Calculated properties

compound & space group & method & result \\
\hline
monoclinic Ca₂YAgSe₄ & P2/m & r2SCAN+rVV10 & elastic constant C46 8.5 GPa \\
tetragonal strontium oxyorthosilicate & I4/mcm & r2SCAN & m* of holes parallel to the (001) plane 1.3 m_0; hole eff. mass (c direction) 15 m_0 \\
tetragonal Ca₂RuCu₃Ge₄ & P4̄m2 & r2SCAN & ħω_p 4.67 eV; vF,rms 5.42 ×10⁵ m/s; resistivity–mean free path product (ρλ) 13.7 ×10⁻¹⁶ Ω m²; lowest Drude plasma frequency 2.44 eV; maximum plasma frequency 5.45 eV; electrical resistivity times electron mean free path (ρ·λ) for transport along the best axis 10.1 ×10⁻¹⁶ Ω m² \\
orthorhombic chromic fluoride & Pnma & r2SCAN+U & principal EFG component Vzz at the Cr site -0.27 ×10²¹ V/m²; ηQ(Cr) 0.77; modulus of the chromium nuclear quadrupole coupling e²Qq/h 0.977 MHz; highest ν_NQR(Cr) 0.534 MHz \\